Calculated properties

| Crystal | Space group | Functional | Result |
|---|---|---|---|
| orthorhombic lithium sulfate | Cmcm | r2SCAN meta-GGA | elastic stiffness constant C44 46.0 GPa; elastic stiffness constant C55 19.7 GPa; elastic stiffness constant C66 27.3 GPa |
| orthorhombic BaZn(CN2)2 | Pbca | r2SCAN meta-GGA | elastic stiffness constant C44 26.0 GPa; elastic stiffness constant C55 25.8 GPa; elastic stiffness constant C66 20.1 GPa |
| Hf2TiN2 | C2/m | r2SCAN meta-GGA | elastic stiffness constant C44 119 GPa; elastic stiffness constant C55 141 GPa; elastic stiffness constant C66 124 GPa; elastic stiffness constant C15 3.7 GPa; elastic stiffness constant C25 17.0 GPa; elastic stiffness constant C35 -21.7 GPa |
| tetragonal Ba2Pt | P4_2/mnm | r2SCAN meta-GGA | elastic stiffness constant C11 35.2 GPa; elastic stiffness constant C12 20.6 GPa; elastic stiffness constant C13 19.2 GPa; elastic stiffness constant C33 43.5 GPa; elastic stiffness constant C44 11.7 GPa; elastic stiffness constant C66 15.8 GPa |
| Sn2P2Se6 | P21/c | r²SCAN+rVV10 | elastic stiffness constant C46 -1.3 GPa |
| triclinic C8H12NNaO10 | P-1 | r²SCAN+rVV10 | elastic stiffness constant C44 10.6 GPa; elastic stiffness constant C55 4.7 GPa; elastic stiffness constant C66 5.9 GPa; elastic stiffness constant C14 -1.5 GPa; elastic stiffness constant C15 0.1 GPa; elastic stiffness constant C16 -0.8 GPa |
| tetragonal Y2MoO6 | P4_2/mnm | r2SCAN meta-GGA | elastic stiffness constant C11 212 GPa; elastic stiffness constant C12 154 GPa; elastic stiffness constant C13 117 GPa; elastic stiffness constant C33 369 GPa; elastic stiffness constant C44 57.6 GPa; elastic stiffness constant C66 152 GPa |
| rhombohedral TiZn3Ga3 | R-3m | r2SCAN meta-GGA | elastic stiffness constant C11 193 GPa; elastic stiffness constant C12 61.7 GPa; elastic stiffness constant C13 41.5 GPa; elastic stiffness constant C33 157 GPa; elastic stiffness constant C44 41.5 GPa; elastic stiffness constant C14 10.5 GPa |
| orthorhombic Rh5Al6 | Immm | r2SCAN meta-GGA | elastic stiffness constant C11 335 GPa; elastic stiffness constant C12 114 GPa; elastic stiffness constant C13 104 GPa; elastic stiffness constant C22 357 GPa; elastic stiffness constant C23 111 GPa; elastic stiffness constant C33 316 GPa |
| monoclinic LaNiAl | C2/m | r2SCAN meta-GGA | elastic stiffness constant C44 50.5 GPa; elastic stiffness constant C55 23.5 GPa; elastic stiffness constant C66 53.3 GPa; elastic stiffness constant C15 12.3 GPa; elastic stiffness constant C25 8.9 GPa; elastic stiffness constant C35 -26.9 GPa |
| monoclinic Pd2AgAu8 | C2/m | r2SCAN meta-GGA | elastic stiffness constant C46 0.8 GPa |
| CuZn2MnSe4 | I-42m | r2SCAN meta-GGA | elastic stiffness constant C11 74.9 GPa; elastic stiffness constant C12 56.4 GPa; elastic stiffness constant C13 54.9 GPa; elastic stiffness constant C33 83.8 GPa; elastic stiffness constant C44 28.6 GPa; elastic stiffness constant C66 24.3 GPa |
| orthorhombic BiSbS3 | Pnma | r²SCAN+rVV10 | elastic stiffness constant C11 39.6 GPa; elastic stiffness constant C12 21.0 GPa; elastic stiffness constant C13 16.8 GPa; elastic stiffness constant C22 94.0 GPa; elastic stiffness constant C23 28.4 GPa; elastic stiffness constant C33 69.8 GPa |
| monoclinic NiRhSe4 | P2/m | r²SCAN+rVV10 | elastic stiffness constant C46 -2.0 GPa |
| rhombohedral Sc2Zr3 | R-3m | r2SCAN meta-GGA | elastic stiffness constant C11 123 GPa; elastic stiffness constant C12 52.4 GPa; elastic stiffness constant C13 40.3 GPa; elastic stiffness constant C33 131 GPa; elastic stiffness constant C44 24.2 GPa; elastic stiffness constant C14 -15.8 GPa |
| tetragonal cesium tin iodide | - | r²SCAN+rVV10 | elastic stiffness constant C11 25.8 GPa; elastic stiffness constant C12 15.6 GPa; elastic stiffness constant C13 11.8 GPa; elastic stiffness constant C33 43.2 GPa; elastic stiffness constant C44 5.9 GPa; elastic stiffness constant C66 16.2 GPa |